Simulation summary

When Cd<sub>5</sub>S<sub>2</sub>Te<sub>3</sub> in I-4m2 is calculated with GGA-PBEsol, the compression modulus is 48 GPa.
When V<sub>6</sub>MoRh in Cmmm is calculated with GGA-PBEsol, the V/N is 13.2 Å3/atom.
We ran HSE on Sr4ZnCdBi4 in Cm (+2.4% biaxial strain in the (001) plane) and found that its calculated direct band gap is 0.368 eV.
We ran rVV10 on Sn<sub>4</sub>SeTe<sub>7</sub> in Cm (remark: doubtful: it relaxed to a cell whose proportions differ from the given one's by over 8%) and found that its formation enthalpy is -0.09 eV atom⁻¹.